Simulation summary

formula & space group & method & theoretical band gap [eV] \\
\hline
Li$_3$AgH$_4$ & #31 & HSE06 & 3.56 \\
Y$_5$Os$_2$O$_{12}$ & #12 & HSE06 & 1.42 \\
Rb$_2$TcI$_2$Cl$_4$ & #139 & HSE06 & 2.56 \\
RbLi2TaSe4 & Ama2 & HSE06 & 2.96 \\